Simulation summary

| Crystal | Space group | Case | Theory | Remark | Result |
|---|---|---|---|---|---|
| AlSr2VO6 | P4/mmm | - | PET-MAD-S 1.6 (machine-learned potential) | - | c44 141.5 GPa; Poisson's ratio from the Hill-averaged bulk and shear moduli 0.220; longitudinal wave velocity of the polycrystalline aggregate 8.093 km/s; aggregate shear-wave velocity V_S 4.848 km/s; Θ_D (elastic) 718.0 K |
| Zn3SeTe2 | P3m1 | - | LDA | doubtful: it includes the strain energy of another functional's geometry | heat of formation -0.47 eV atom⁻¹ |
| Fe2Mn | I4/mmm | -4.5% uniaxial strain along [110] | PBEsol | doubtful | magnetic moment 0.71 Bohr magnetons per atom |
| Al2GaYN4 | P3m1 | - | PBE | doubtful | optical anisotropy Δn (n_e − n_o) -0.095 |